Simulation summary

Crystal; Symmetry; System; Method; Result
Pt2Pd3; I4/mmm; +1.5% biaxial strain in the (110) plane, other dimensions held; r2SCAN meta-GGA; "D(E) averaged from about 0.2 eV below to about 0.2 eV above EF 1.913 states/eV per atom; total energy per atom referenced to zero strain 9.366 meV/atom; average in-plane stress (σxx + σyy)/2 (tensile > 0) 6.226 GPa"
Ti2Ru; P4/mmm, No. 123; -; GGA-PBEsol; "D(E) averaged from about 0.2 eV below to about 0.2 eV above EF 0.889 states/eV per atom; direction-averaged Drude plasma frequency 4.219 eV; intraband plasma frequency ωp (E ∥ ab) 4.598 eV; Drude ħω_p (c-axis component) 3.334 eV; orientationally averaged ρλ figure of merit 9.857 10⁻¹⁶ Ω m²; in-plane ρλ product 8.571 10⁻¹⁶ Ω m²"
Ru4NiAu; P4/mmm; -; GAM; "D(E) averaged from about 0.2 eV below to about 0.2 eV above EF 1.220 states/eV per atom; spin polarization around the Fermi energy -9.59 %; highest spin moment of any atom 0.556 Bohr magnetons"
Ir2CuZn4; Cmmm; on the lattice of Ir2AuZn4; r2SCAN meta-GGA; D(E) averaged from about 0.2 eV below to about 0.2 eV above EF 0.256 states/eV per atom
HfRuRhIn; F-43m, No. 216; -; DFT-LDA; D(E) averaged from about 0.2 eV below to about 0.2 eV above EF 0.115 states/eV per atom
HfScCu; P4/nmm; -; revTPSS; D(E) averaged from about 0.2 eV below to about 0.2 eV above EF 1.252 states/eV per atom
InHgBi2As2; Pm, No. 6; -; GGA-PBEsol; "D(E) averaged from about 0.2 eV below to about 0.2 eV above EF 0.421 states/eV per atom; modulus of rigidity (Hill average) 13.85 GPa; Hill-averaged Young's modulus 37.86 GPa; polycrystalline Poisson's ratio ν (Hill average) 0.367; isotropic aggregate VP 2.659 km/s; shear sound speed (polycrystalline) 1.220 km/s"
Hf2TiZrN4; P2/m; on the lattice of Hf2TiNbN4; r2SCAN meta-GGA; D(E) averaged from about 0.2 eV below to about 0.2 eV above EF 0.342 states/eV per atom